Simulation summary

wurtzite-type ZnO containing Al at 4.17% of cation sites and charge-balancing cation vacancies at 2.08% of cation sites, zero pressure, one Zn45Al2O48 SQS
functional: r²SCAN
remark: not checked against measurements
static relative permittivity εr normal to c at constant strain: 8.75
clamped static relative permittivity along the c axis: 9.53